PBEsol predicts that InGa5P6 (space group Cm) has a computed band gap of 1.35 eV.
HSE06 predicts that orthorhombic GeSi5 (space group Imm2) has a computed band gap of 1.15 eV.